Sc<sub>3</sub>C (space group Immm) | r2SCAN-L | calculated bandgap 0.00 eV
TaSeTe (space group P3m1), two-dimensional structure, 4 layers | HSE06+D3(BJ) | calculated bandgap 0.00 eV
Na<sub>4</sub>InBr<sub>5</sub>, slab cut parallel to the (100) plane, about 14 Å thick ({310} on the underlying cubic axes), with Ag for the outermost Na | HISS | calculated bandgap 2.30 eV
BaAuIn<sub>2</sub>Si (space group I4mm) | r2SCAN+SOC | calculated bandgap 0.00 eV
MgSc<sub>2</sub>In (space group C2/m) | r2SCAN+D3(BJ)-ATM | calculated bandgap 0.00 eV
AgHgSI (space group P212121), (010) surface, 11.3 Å film | HSEsol | calculated bandgap 2.69 eV
tolovkite (IrSbS) (space group P213), (001) surface, 15.1 Å film | HSE06 | calculated bandgap 1.06 eV
MoCoNi<sub>2</sub>Si<sub>5</sub> (100) (space group I-4m2), 7.5 Å film | PBEsol | calculated bandgap 0.00 eV